Computed values

Calculations on Sc2Ir6B (space group Fm-3m, #225) with r2SCAN+SOC (remark: doubtful) yield a density of states within about 0.4 eV of the Fermi energy of 0.480 states/eV per atom.
With r²SCAN, we obtain for a Ga-on-Ge substitution (site 2 of 5) in Sn6Ge5Si (space group P3m1, #156) (1 in every 15 substituted) a density of states within about 0.4 eV of the Fermi energy of 0.097 states/eV per atom.
Calculations on Co2NiAl3 (space group P4/mmm, #123) with GGA-PBEsol yield a density of states within about 0.4 eV of the Fermi energy of 0.542 states/eV per atom.
Calculations on an As-on-O substitution (3-fold site) in ScIn2AlO6 (space group C2/m, #12) (1 in every 24 substituted) with GGA-PBEsol yield a substitutional energy of 6.13 eV.
With GGA-PBEsol, we obtain for a Mn-on-Na substitution in elpasolite Rb2NaInF6 (1 in every 4 substituted) (remark: doubtful: the moment doesn't fit the electron count, so bands are partly filled on this k-mesh) a total magnetic moment per cell of 5.407 μB and a maximum atom-resolved spin moment of 4.359 μB.
With rVV10, we obtain for a neutral Hf-on-Ta antisite defect in HfTaS2Te2 (space group P3m1, #156) (24-site supercell, all Δμ = 0 relative to the elemental phases) a defect formation enthalpy ΔH_f of -1.63 eV.
With r²SCAN, we obtain for a neutral Pd vacancy (next to 8 Mg and 6 Pd) in Mg2ScPd3 (space group P4/mmm) (48-atom cell) a density of states within about 0.4 eV of the Fermi energy of 0.413 states/eV per atom.
With r2SCAN+rVV10, we obtain for MoPt6Ni5 (space group Cmmm, #65) a density of states within about 0.4 eV of the Fermi energy of 0.947 states/eV per atom, a spin polarization near E_F of -43.31 % and a maximum atom-resolved spin moment of 0.879 μB.
With LDA, we obtain for a neutral Ni monovacancy (site 3 of 3) in La2Ni4GaSi3 (space group P-4m2, #115) (30-site supercell, all Δμ = 0 relative to the elemental phases) (remark: doubtful: it includes the strain energy of another functional's geometry) a defect formation enthalpy ΔH_f of 1.40 eV.
With HISS, we obtain for Ag2CuAl2(11-20) surface (space group R3m, #160) (film thickness 5.7 Å) (remark: doubtful: it includes the strain energy of another functional's geometry) a surface formation energy of 0.98 J m-2.
Calculations on CoNi3Pt4 (space group P1, #1) with HISS (remark: doubtful: it includes the strain energy of another functional's geometry) yield an enthalpy of mixing ΔH_mix from the C2/m end members NiPt and CoPt of -16.17 meV atom⁻¹.
Calculations on a Ge-on-Ir substitution in tetragonal VIr (1 in every 16 substituted) with r²SCAN yield a lattice parameter a of 2.721 angstrom, a cell length c of 3.686 angstrom, an average distance from the dopant site to its 12 nearest neighbors of 2.721 angstrom and an atomic volume change ΔΩ/Ω_0 of 0.048 %.
With GGA-PBEsol, we obtain for Mn4Al3 (space group I4/mmm) a volume of 11.7 A^3/atom.
Calculations on Sr2NiPt3Ge4 (space group P-4m2, #115) with r²SCAN yield a density of states within about 0.4 eV of the Fermi energy of 0.508 states/eV per atom.
Calculations on RbSc5Te8 (space group C2/m, #12) with LDA (remark: doubtful: the gap is so narrow that the bands may be inverted) yield a directionally averaged hole effective mass (harmonic mean) of 0.218 mₑ.
With r²SCAN, we obtain for a neutral O vacancy (site 2 of 6) in CdSnO2 (space group Pm) (24-atom cell, from the pure elements) (remark: doubtful: it includes the strain energy of another functional's geometry) a defect formation enthalpy ΔH_f of 3.40 eV.
Calculations on ZrTiPd2(110) surface (space group P4/mmm, #123) (film thickness 10.8 Å) with HSEsol yield a theoretical band gap of 0.00 eV.
With HSE06+D3(BJ), we obtain for Pt2Se3Te (space group P1, #1) a theoretical band gap of 0.00 eV.
With MACE-MPA-0+D3(BJ) (machine-learned potential), we obtain for Be2Ge2PSb2As (space group P1, #1) a compression modulus of 74 GPa.
Calculations on a Nb-on-Zr substitution in ZrZn3 (space group P63/mmc, #194) (1 in every 6 substituted) with PET-MAD-S 1.6 (machine-learned potential) yield a substitutional energy of 0.85 eV.
With GGA-PBEsol, we obtain for Pt3Te8 (space group R-3, #148) a lowest zone-center optical phonon frequency (negative if imaginary) of 47.70 cm-1.
Calculations on Mg2Sc2Ag3(0001) surface (space group R-3m, #166) (film thickness 14.2 Å) with r2SCAN+SOC yield a surface formation energy of 0.83 J m-2.
With HSE, we obtain for a Se-on-Mg substitution in MgGeAs2 (space group I-42d, #122) (1 in every 10 substituted) a theoretical largest energy gap near the Fermi level of 1.424 eV and a theoretical electronic gap between occupied and empty levels of 1.424 eV.
Calculations on In2PAs(010) surface (space group Cm, #8) (film thickness 4.2 Å) with r²SCAN yield a surface formation energy of 0.52 J m-2.
With GGA-PBEsol, we obtain for a Zn-on-Ga substitution (6-fold site) in Ni6Ga8Al (space group R-3, #148) (1 in every 16 substituted) a substitutional energy of 0.41 eV.
Calculations on Mn substituting for Sb (site 2 of 2) in GeSb2Te4 (space group R3m) (1 in 8) with r2SCAN+rVV10 (remark: doubtful: the moment doesn't fit the electron count, so bands are partly filled on this k-mesh) yield a total magnetic moment per cell of 4.889 μB and a maximum atom-resolved spin moment of 4.493 μB.
Calculations on a neutral La vacancy in Sr2LaMn2O7 (space group I4mm) (48-atom cell) with r²SCAN yield a density of states within about 0.4 eV of the Fermi energy of 0.062 states/eV per atom, a spin polarization near E_F of 98.69 %, a total magnetic moment per cell of 25 μB and a maximum atom-resolved spin moment of 2.794 μB.
Calculations on YFe2Ge2 (space group I4/mmm) with CHGNet 0.3.0 (machine-learned potential) yield a volume of 16.3 A^3/atom.
Calculations on UO3 (space group P212121, #19) with r2SCAN+rVV10 yield a formation energy from the elements of -3.24 eV per atom. Experiment gives UO3 (phase not stated) a formation enthalpy of -1263.6 kJ/mol, or -3.2741 eV/atom (298 K).
With r2SCAN+D3(BJ), we obtain for In substituting for Bi (next to 2 S and 4 Te) in Bi2Sb4STe8 (space group P1) (1 in 4) a lattice parameter a of 4.289 angstrom, a lattice parameter b of 10.64 angstrom, a cell length c of 11.23 angstrom, an average distance from the dopant site to its 6 nearest neighbors of 2.904 angstrom and an atomic volume change ΔΩ/Ω_0 of -0.310 %.
With r2SCAN-L, we obtain for a neutral Cu monovacancy in Pd3CuZn2 (space group P4/mmm, #123) (24-site supercell, all Δμ = 0 relative to the elemental phases) (remark: doubtful: it includes the strain energy of another functional's geometry) a defect formation enthalpy ΔH_f of 0.75 eV.
Calculations on Mg3ZnAl3Ge2(10-10) surface (space group P-62m, #189) (film thickness 17.5 Å) with vdW-DF-cx yield a density of states within about 0.2 eV of the Fermi energy of 0.300 states/eV per atom.